DFT results

Li$_{4}$Si$_{3}$GeO$_{10}$ in P1; rigid-ion Morse (force field); cell volume per atom: 11.9 A^3/atom
AgAlSSe (010) surface in Cc, film 12.2 angstroms in thickness; DFT-r2SCAN; electron affinity (EA): 3.88 eV
YTaO$_{4}$ (001) surface in P2$_{1}$, film 10.6 angstroms in thickness; DFT-PBEsol; ionisation energy: 3.59 eV
HgIn (11-20) surface in R-3m, film 5.6 angstroms in thickness; DFT-PBE; average nearest-neighbor distance: 3.101 Å; geometric slab thickness excluding atomic radii: 3.820 Å; smallest interatomic separation: 3.081 Å
ThCr2Si2-type BaPd2As2 in I4/mmm, (100) surface, 4.5 Å film; DFT-PBE; density of states N(E) averaged over approximately E$_{F}$ ± 0.2 eV: 0.546 states/eV per atom
Ga$_{5}$P$_{4}$Sb (100) surface in Imm2, film 8.0 angstroms in thickness; DFT-PBEsol; electron affinity (EA): 4.08 eV
CoFe (010) surface in Cmme, film 4.0 angstroms in thickness; revPBE; density of states N(E) averaged over approximately E$_{F}$ ± 0.2 eV: 0.908 states/eV per atom; near-E$_{F}$ spin polarization: -70.53 %; largest on-site spin moment: 2.831 μB
Sr2PtAgAs2 in P-6m2; LAK (remark: doubtful: the average over energy may be far from the value at the Fermi level itself, and can even change the other way); density of states N(E) averaged over approximately E$_{F}$ ± 0.4 eV: 0.297 states/eV per atom
ZnSiN$_{2}$ in P2$_{1}$/c; DFT-PBE (remark: doubtful); directionally averaged hole effective mass (harmonic mean): 1.184 m_e
HfZrTi$_{2}$O$_{8}$ in P1; r2SCANh (remark: doubtful: it includes the strain energy of another functional's geometry); HfTiO$_{4}$–ZrTiO$_{4}$ mixing energy (P21 endmembers as reference): 0.397 meV per atom
MoWPt$_{4}$NiSi$_{5}$ in Pm; LAK (remark: doubtful: it includes the strain energy of another functional's geometry); formation energy: -0.38 eV per atom
δ-ZnCl$_{2}$ (100) surface, film 9.6 angstroms in thickness; DFT-PBEsol; calculated minimum vertical band gap: 3.252 eV
CoNiB$_{2}$ in Amm2; DFT-PBE (remark: without LO-TO splitting); highest Γ-point phonon frequency: 747 cm^-1
HfTa2C3 in Immm; DFT-PBE; formation energy: -0.79 eV per atom
Bi$_{2}$Sb$_{2}$SeTe$_{5}$ in Pm, atomically thin sheet, 1-layer slab; PBE+D3(BJ); average nearest-neighbor distance: 2.975 Å; vertical distance between the top and bottom atoms: 7.546 Å; a: 4.255 Å; cell length b: 7.386 Å
Ba$_{3}$CdGe$_{4}$Si in Cm; DFT-r2SCAN; calculated band gap: 0.00 eV
PtPdGe$_{2}$ (010) surface in Pmc2$_{1}$, film 6.3 angstroms in thickness; WC; work function φ: 4.84 eV
VSi$_{3}$C$_{4}$ in P3m1, neutral C vacancy (Vac$_{\mathrm{C}}$) (site 2 of 4), relative to the pure elements, supercell of 32 atoms; DFT-PBEsol (remark: doubtful: it includes the strain energy of another functional's geometry); defect formation enthalpy ΔH$_{f}$: 2.09 eV
Cu2O in Pn-3m, neutral H interstitial, 24-atom cell; DFT-PBEsol (remark: doubtful: the moment doesn't fit the electron count, so bands are partly filled on this k-mesh); total magnetization of the cell: 0.777 μB; largest on-site spin moment: 0.154 μB
NiTeSe in P3m1, neutral H interstitial, 27-atom cell; optB88-vdW; density of states N(E) averaged over approximately E$_{F}$ ± 0.4 eV: 0.466 states/eV per atom
As4Te3Se3, sheet; PBE+D3(BJ) (remark: doubtful: it includes the strain energy of another functional's geometry); mixing energy relative to isostructural As$_{2}$Se$_{3}$ and As$_{2}$Te$_{3}$ sheets: 5.341 meV per atom
GaAl$_{2}$P$_{3}$ (11-20) surface in P3m1, film 3.9 angstroms in thickness; PET-MAD-S 1.6+D3(BJ) (machine-learned potential); surface energy σ: 0.91 J m⁻²
Ta2O5 in Pmmn, (010) surface, 6.5 Å film; DFT-PBE; calculated band gap: 1.87 eV; vs expt.: bulk Ta2O5 (phase not stated): band gap = 4.2 eV (300 K)
Ag3ClF2 in I4/mmm; DFT-PBE (remark: doubtful: the cell is unstable against strain in DFT); G$_{H}$: 5.93 GPa; Young's modulus E in the Hill approximation: 17.11 GPa; elastic constant C$_{11}$: 54.11 GPa; elastic constant C$_{12}$: 46.48 GPa; elastic constant C$_{13}$: 39.39 GPa; elastic constant C$_{33}$: 95.39 GPa